DFT results

According to r2SCAN+rVV10, SrPtCd2 (Cmcm) has a mean formation energy of a set of vacancies of 1.28 eV.